DFT results

Ag7Au5In2Sn2 [I-42m] was studied in revPBE, where its near-Fermi-level density of states (DOS, window half-width ≈ 0.4 eV) equals 0.302 states/eV per atom.

A neutral Mo vacancy in HfZrWMo3 [R3m] (24-atom host supercell, chemical potentials taken from the elemental phases) was studied in PET-OMAD-S (machine-learned potential), where its defect formation enthalpy ΔHf equals 3.05 eV.